Ni3AuAs8 (R-3) was studied in r2SCAN, where its G-modulus equals 73.5 GPa, its elastic modulus equals 183 GPa, its Poisson's ratio (μ) equals 0.25, its density equals 8.01 g/cm3, its bulk modulus B equals 121 GPa and its universal anisotropy index A^U equals 0.48.

tetragonal Ca2Pt3AuAl4 (P-4m2) was studied in r2SCAN, where its G-modulus equals 21.3 GPa, its elastic modulus equals 60.0 GPa, its Poisson's ratio (μ) equals 0.41, its density equals 8.44 g/cm3, its bulk modulus B equals 105 GPa and its universal anisotropy index A^U equals 0.89.

Within r2SCAN, BaZnGa2Sn (Imm2) is found to have a G-modulus of 28.1 GPa, an elastic modulus of 71.2 GPa, a Poisson's ratio (μ) of 0.27, a density of 6.36 g/cm3, a bulk modulus B of 50.5 GPa and a universal anisotropy index A^U of 0.38.

Within r2SCAN, tetragonal Ca2Rh4CuAs3 (P-4m2) is found to have a G-modulus of 36.2 GPa, an elastic modulus of 99.6 GPa, a Poisson's ratio (μ) of 0.38, a density of 7.45 g/cm3, a bulk modulus B of 132 GPa and a universal anisotropy index A^U of 0.21.

Within r2SCAN, rhombohedral AlRuF6 (R-3) is found to have a G-modulus of 44.8 GPa, an elastic modulus of 102 GPa, a Poisson's ratio (μ) of 0.14, a density of 4.40 g/cm3, a bulk modulus B of 43.2 GPa and a universal anisotropy index A^U of 3.9.

Within r2SCAN, tetragonal Sc2Rh4GaAl (P4/mmm) is found to have a G-modulus of 92.6 GPa, an elastic modulus of 237 GPa, a Poisson's ratio (μ) of 0.28, a density of 8.40 g/cm3, a bulk modulus B of 180 GPa and a universal anisotropy index A^U of 0.00.

Within r2SCAN, Y6MnSi2S14 (P3) is found to have a G-modulus of 35.9 GPa, an elastic modulus of 92.2 GPa, a Poisson's ratio (μ) of 0.29, a density of 3.80 g/cm3, a bulk modulus B of 71.4 GPa and a universal anisotropy index A^U of 0.73.

monoclinic Zr3Ni2Ge4 (C2/m) was studied in r2SCAN, where its G-modulus equals 59.7 GPa, its elastic modulus equals 157 GPa, its Poisson's ratio (μ) equals 0.32, its density equals 7.65 g/cm3, its bulk modulus B equals 142 GPa and its universal anisotropy index A^U equals 1.1.

triclinic Ba9Nb2O(CN2)N8 (P-1) was studied in r2SCAN, where its G-modulus equals 26.0 GPa, its elastic modulus equals 68.2 GPa, its Poisson's ratio (μ) equals 0.31, its density equals 5.58 g/cm3, its bulk modulus B equals 59.6 GPa and its universal anisotropy index A^U equals 0.17.

orthorhombic Dy6Ni2Sn (Immm) was studied in r2SCAN, where its G-modulus equals 24.9 GPa, its elastic modulus equals 65.6 GPa, its Poisson's ratio (μ) equals 0.32, its density equals 8.88 g/cm3, its bulk modulus B equals 60.3 GPa and its universal anisotropy index A^U equals 0.05.

Within r2SCAN, orthorhombic DyCd3 (Cmcm) is found to have a G-modulus of 26.3 GPa, an elastic modulus of 69.5 GPa, a Poisson's ratio (μ) of 0.32, a density of 8.97 g/cm3, a bulk modulus B of 63.7 GPa and a universal anisotropy index A^U of 1.6.

trigonal AgZnF6 (P-31c) was studied in r2SCAN, where its G-modulus equals 25.7 GPa, its elastic modulus equals 64.3 GPa, its Poisson's ratio (μ) equals 0.25, its density equals 4.79 g/cm3, its bulk modulus B equals 41.4 GPa and its universal anisotropy index A^U equals 0.90.